Simulation summary

We ran HSE on oxygen vacancy in amorphous gallium–tin–zinc oxide (Ga:Sn:Zn atomic ratio 1:2:4) (E$_F$ − E$_{CBM}$ = 0, Δμ = 0 with respect to ½O$_2$) (remark: a learned potential made the glass; not checked against measurements) and found that its standard deviation of the formation energy over sites, charge state +2 is 0.89 eV. We ran r²SCAN on the Cl_O defect in a-In-Zn-O (In/Zn = 1/5) (Fermi energy set to the CBM, with respect to ½Cl$_2$ and ½O$_2$) (remark: a learned potential made the glass; not checked against measurements; the sites that gave a value needn't be typical; some sites trap no further electrons; some of its traps are shallow in r2SCAN, and may ionise in a larger cell) and found that its standard deviation of the formation energy over sites, charge state -1 is 1.04 eV. We ran HSE on interstitial H in amorphous In-Sn oxide (In:Sn = 5:1) (Fermi level at the conduction band minimum, against ½H2) (remark: a learned potential made the glass; not checked against measurements; some of its traps are shallow in r2SCAN, and may ionise in a larger cell) and found that its standard deviation of the formation energy over sites, charge state -1 is 0.58 eV. When one Cl atom replacing one O atom in amorphous In-Ga-Zn oxide (In:Ga:Zn atomic ratio 2:3:1) (Fermi energy set to the CBM, with respect to ½Cl$_2$ and ½O$_2$) is calculated with DD-PBE0 (remark: a learned potential made the glass; not checked against measurements), the standard deviation of the formation energy over sites, charge state +1 is 0.35 eV. We ran r²SCAN on hydrogen interstitial (H_i) in amorphous Sn-Zn oxide with Sn:Zn = 2:1 (E$_F$ − E$_{CBM}$ = 0, Δμ = 0 with respect to ½H$_2$) (remark: a learned potential made the glass; not checked against measurements) and found that its standard deviation of the formation energy over sites, charge state +1 is 0.18 eV and its site-to-site standard deviation of the defect formation energy (q = -1, hydride only for q = -1) is 0.29 eV.